Calculated properties

According to r2SCAN, hexagonal UHg2 (P6/mmm, #191) has a magnetic moment of 1.1 μB/atom. According to r²SCAN+rVV10, trigonal V2Re2S3Te5 (P3m1, #156) has a density of states within about 0.4 eV of the Fermi level of 0.443 states/eV per atom and a spin polarisation near the Fermi level of 29.29 %. At the PET-OMat-S (machine-learned potential) level, Ca3V2O8 (C2/m) (-1.5% uniaxial strain along [010]) shows an energy relative to the unstrained cell of 1.026 meV/atom and a uniaxial stress, positive in tension of -1.583 GPa. According to r2SCAN, monoclinic Al4Ta3NbO16 (C2, #5) has a formation energy of -3.2 eV/atom. According to r2SCAN, Ba3CaRh2O8 (P-3m1) has a largest spin moment on one atom of 0.556 μB. At the HSE06 level, tetragonal PtPdAuGa (P4mm, #99) shows an elastic constant C13 of 153.9 GPa, an elastic constant C33 of 213.4 GPa, an elastic constant C44 of 64.05 GPa, a Poisson's ratio (Hill average) of 0.374, a longitudinal speed of sound in a polycrystal of 3.947 km/s and a transverse speed of sound in a polycrystal of 1.770 km/s. According to r²SCAN0, orthorhombic Ga2TaSbO8 (Cmmm, #65) (at 6 GPa) has a calculated band gap of 4.7 eV. According to PBEsol, rhombohedral Mg2ScNi9 (R-3m, #166) (+1% biaxial strain in the (0001) plane) has a magnetic moment of 0.1 μB/atom. According to PET-OMat-S (machine-learned potential), rhombohedral CsNaHgBi (R3m, #160) has a shear modulus (Hill average) of 3.02 GPa, a Young's modulus (Hill average) of 7.93 GPa, an elastic constant C11 of 20.51 GPa, an elastic constant C12 of 12.28 GPa, an elastic constant C13 of -1.63 GPa and an elastic constant C33 of 12.65 GPa. According to r2SCAN, tetragonal CoAg6Al (P4/mmm, #123) has a density of states within about 0.4 eV of the Fermi level of 0.326 states/eV per atom and a largest spin moment on one atom of 1.989 μB. At the r2SCAN level, Ru2CuAl3 (P4/mmm) shows an elastic constant C33 of 329.1 GPa, an elastic constant C44 of 109.3 GPa, a Poisson's ratio (Hill average) of 0.249, a longitudinal speed of sound in a polycrystal of 6.770 km/s, a transverse speed of sound in a polycrystal of 3.914 km/s and an elastic Debye temperature of 547.4 K. At the LDA level, monoclinic Co2PdNi3 (P2/m, #10) shows a magnetic moment of 0.9 μB/atom.